Simulation summary

Task: estimate the HISS result for the (110) surface of Sc2IrPt [P4/mmm] (9.1 Å film) (remark: doubtful).
Answer: density of states within about 0.2 eV of the Fermi level 0.524 states/eV per atom

Task: estimate the r2SCAN+rVV10 result for a neutral Pb-on-Bi antisite in PbBi2S4 [R-3m] (28-atom cell).
Answer: mean outward shift of the defect site's first shell of neighbours 0.067 Å and largest shift of a host atom 0.084 Å